First-principles data

crystal & case & functional & remark & result \\
\hline
pristine monoclinic HfO$_2$(-111) & C atom (in C4H9O; bonded to O and 3 C) of reacted tBuOH (split into C4H9O (on Hf) and H (on O)), θ = 0.76 nm⁻² & r2SCAN+rVV10 & other products may be lower & bond length C-O 1.41 Å; bond length C-C 1.53 Å; height above the adsorbate-free surface's top heavy atom 1.9 Å \\
bare Rh(111) surface & C atom (in CO; bonded to O, and to 3 Rh of the surface) of the adsorbed product of the step Ni(CO)4 → Ni(CO)3* + CO*, θ = 1.01 nm⁻² & r2SCAN+rVV10 & the product may have lower forms & bond length C-O 1.18 Å; bond length C-Rh (to the surface) 2.06 Å; height above the adsorbate-free surface's top heavy atom 1.4 Å \\
bare Pt(111) surface & C atom (in C6H5CoO; bonded to O and Co, and to Pt of the surface) of the adsorbed product of the step CoCp(CO)2 → Co(C5H5)(CO)* + CO*, θ = 0.94 nm⁻² & r2SCAN+rVV10 & not fully relaxed in its magnetic state; the product may have lower forms & bond length C-O 1.17 Å; bond length C-Co 1.87 Å; bond length C-Pt (to the surface) 1.98 Å; height above the adsorbate-free surface's top heavy atom 2.1 Å \\
clean c-TaN(100) with a distorted structure & C atom (bonded to O and Co; one of 2 alike) of intact adsorbed dicobalt hexacarbonyl tert-butylacetylene, θ = 0.65 nm⁻² & r2SCAN+rVV10 & the thin slab distorts; the surface is metastable, as it has a lower form; a lower magnetic state wasn't used; partly dissociated, with a bond stretched by over 18% & bond length C-O 1.15 Å; bond length C-Co 1.74 Å; height above the adsorbate-free surface's top heavy atom 3.6 Å \\
bare Ir(111) & C atom (in CO; bonded to O, and to Ir of the surface) of reacted Co(CO)3(NO) (split into C2CoNO3 (on Ir) and CO (on Ir)), coverage 0.98 per nm² & r2SCAN+rVV10 & other products may be lower & bond length C-O 1.15 Å; bond length C-Ir (to the surface) 1.84 Å; height above the adsorbate-free surface's top heavy atom 2.0 Å \\
fluorinated bixbyite Y$_2$O$_3$(111) surface (3.1 bridging F/nm²) & C atom (in C5H7O2; bonded to O and 2 C; one of 2 alike) of reacted acetylacetone (enol) (split into C5H7O2 (on Y) and H (on O)), θ = 0.52 nm⁻² & r2SCAN+rVV10 & other products may be lower & bond length C-O 1.26 Å; shortest bond length C-C 1.41 Å; longest bond length C-C 1.50 Å; height above the adsorbate-free surface's top heavy atom 1.9 Å \\
clean (001)-oriented C54 TiSi$_2$ surface & C atom (in C3CoO3; bonded to O and Co, and to Si and Ti of the surface) of reacted Co(CO)3(NO) (split into C3CoO3 (on Si and Ti), N (on Si and Ti) and O (on Si and Ti)), θ = 0.64 nm⁻² & r2SCAN+rVV10 & the thin slab distorts; the surface is metastable, as it has a lower form; other products may be lower & bond length C-O 1.23 Å; bond length C-Co 1.90 Å; bond length C-Si (to the surface) 1.97 Å; bond length C-Ti (to the surface) 2.26 Å; height above the adsorbate-free surface's top heavy atom 1.6 Å \\